Hf2WMo2C5 [R-3m]; DFT-PBEsol; length of lattice vector a: 3.152 Å; c lattice constant: 38.13 Å; density: 12.04 g/cm^3; mean nearest-neighbor separation: 2.204 Å; shortest C nearest-neighbour distance: 2.169 Å; distance from C to its farthest first-shell neighbor: 2.276 Å
ordered Mg0.5Hg0.5Br2 [P-4m2]; GW (G0W0@LDA); theoretical direct gap Eg,dir: 3.440 eV
Li4CuCoO4 [P2/m], (001)-plane biaxial strain: -1%; MACE-MPA-0 (machine-learned potential); mean atomic volume: 9.6 Å^3/atom
ordered In0.25Sc0.75N [Pmm2], (001)-plane biaxial strain: +1%; DFT-r2SCAN; strain energy per atom: 1.835 meV/atom; direction-averaged in-plane stress σip (positive for tension): 2.110 GPa
Ge3N2P2 [Pm], +1% biaxial strain in the (001) plane; DFT-PBE (remark: doubtful); strain energy per atom: 1.799 meV/atom
InGaSSe, sheet, +1% biaxial strain in its plane; PBE0@PBE; theoretical direct gap Eg,dir: 3.087 eV
P, two-dimensional (2D) nanosheet, biaxial in-plane strain ε = -0.8%; revPBE; lowest zone-center optical phonon frequency (negative if imaginary): 141.9 cm^-1
TiSSe [P3m1]; PBE+D3(BJ); mean atomic volume: 19.3 Å^3/atom
WMoMnB2 [Cmmm]; DFT-PBEsol; mean atomic volume: 10.4 Å^3/atom
InGa2Al3P6 [Cm]; GFN1-xTB (tight binding); mean atomic volume: 22.4 Å^3/atom
TaCoNiAl [P4mm]; DFT-PBE; E_f: -0.42 eV atom⁻¹
MgCdZn4O6 [P3m1], uniaxial strain ε = +1.5% along [1-100]; HSE06@PBE; theoretical bandgap: 1.78 eV
Ti3Co2NiSi3 [Amm2], uniaxial strain ε = +1.5% along [100]; DFT-PBEsol; mean atomic volume: 12.7 Å^3/atom
PtPd [I41/amd], +3.6% [001]/[110] shear strain; revPBE; theoretical bandgap: 0.00 eV
MgCdZnO3 [P3m1]; SevenNet-0 (machine-learned potential); lowest zone-center optical phonon frequency (negative if imaginary): 34.78 cm^-1
TaNbC2 [P-6m2]; PET-OMat-S (machine-learned potential) (remark: without LO-TO splitting); highest optical phonon frequency at Γ: 659 cm^-1
PbIrPAs [P3m1]; DFT-PBEsol; DOS within ~0.2 eV of EF: 0.472 states/eV per atom; avg. Fermi velocity vF: 6.022 10⁵ m/s
SnBr4 [P21/c], +0.75% shear strain between [010] and [001]; DFT (LDA) (remark: doubtful); directionally averaged hole effective mass (harmonic mean): 2.175 m_0
Pb2TiMnO6 [P4/mmm]; DFT (LDA); DOS within ~0.2 eV of EF: 0.159 states/eV per atom; spin polarization around the Fermi energy: 83.93 %; maximum atom-resolved spin moment: 2.546 Bohr magnetons
hexagonal NiSe [P63/mmc]; DFT-r2SCAN; length of lattice vector a: 3.652 Å; c lattice constant: 5.262 Å; density: 7.522 g/cm^3; mean nearest-neighbor separation: 2.485 Å; shortest Ni nearest-neighbour distance: 2.485 Å; distance from Ni to its farthest first-shell neighbor: 2.631 Å [experimental value: a = 3.67 Å (NiAs type), density 7.2 g/cm³ (hexagonal, 298 K)]
PdNi3Si4 [Pm], -1% biaxial strain in the (100) plane; PET-OMat-S (machine-learned potential); mean atomic volume: 12.7 Å^3/atom
ordered Cd0.5Zn0.5P2 [F222]; vdW-DF-cx; mean atomic volume: 20.4 Å^3/atom
GeHf5N8 [I-4]; PET-MAD-S 1.6 (machine-learned potential); mean atomic volume: 12.9 Å^3/atom
Sb2SeTe2, two-dimensional (2D) nanosheet; DFT-PBEsol; theoretical direct gap Eg,dir: 0.828 eV
Pd2Si [Fm-3m], (001)-plane biaxial strain: +1%; BLYP (remark: without LO-TO splitting); highest optical phonon frequency at Γ: 266 cm^-1
Cu2ZnSnSSe3 [Cm], (001)-plane biaxial strain: +3%; PBE+D3; mean atomic volume: 22.8 Å^3/atom
CaSn2ZnSe4 [P4mm], under an applied pressure of 4 GPa; DFT (LDA); theoretical bandgap: 0.00 eV
TlAsO4 [I-4]; DFT-PBEsol; density: 5.287 g/cm^3; mean nearest-neighbor separation: 1.791 Å; length of lattice vector a: 5.819 Å; c lattice constant: 6.369 Å; avg. NN distance at the Tl site (4 neighbors): 2.151 Å
Sr2ZrHfO6 [I4/m]; DFT-PBE; theoretical bandgap: 3.99 eV
Mg2Zn2S2SeTe [P1], (001)-plane biaxial strain: -1%; DFT-PBE; length of lattice vector a: 6.632 Å; cell parameter along the b axis: 7.071 Å; c lattice constant: 8.373 Å; density: 3.807 g/cm^3; mean nearest-neighbor separation: 2.445 Å; shortest Zn nearest-neighbour distance: 2.352 Å
CsRb3H2Br2 [I4/mmm]; DFT (LDA); directionally averaged hole effective mass (harmonic mean): 1.118 m_0; VRH shear modulus G: 8.72 GPa; VRH-averaged elastic modulus E: 22.41 GPa; single-crystal elastic constant C11: 41.76 GPa; single-crystal elastic constant C12: 4.90 GPa
Al4P2AsBi [Pmm2], under an applied pressure of 1.5 GPa; DFT-PBE; mean atomic volume: 23.6 Å^3/atom